Calculated properties

[r2SCAN on a learned potential's geometries] excess oxygen atom in a-Al₆₀Ti₄₀, mean of the model structures (remark: a learned potential made the glass; too high, as those sites weren't relaxed in DFT): median energy of its other sites above the most stable = 1.52 eV
[r2SCAN on a learned potential's geometries] excess fluorine atom in a-Ti₃₅Al₁₅N₅₀, mean of the model structures (remark: a learned potential made the glass; too high, as those sites weren't relaxed in DFT): median energy of its other sites above the most stable = 2.07 eV
[r2SCAN on a learned potential's geometries] excess chlorine atom in a-MoN, mean of the model structures (remark: a learned potential made the glass; too high, as those sites weren't relaxed in DFT): median energy of its other sites above the most stable = 4.88 eV
[r2SCAN on a learned potential's geometries] excess hydrogen atom in a-Ti₃₅Al₁₅N₅₀, mean of the model structures (remark: a learned potential made the glass; too high, as those sites weren't relaxed in DFT): median energy of its other sites above the most stable = 1.81 eV